cubic gallium(III) arsenide, Nᵢ, lowest-energy configuration for each charge state | hybrid DFT (HSE06) (remark: the spin is unsure; a charge isn't stable at this strain) | change in defect formation energy at +2% biaxial strain in the (001) plane, most favorable orientation, charge state +1, Fermi level at the VBM -145 meV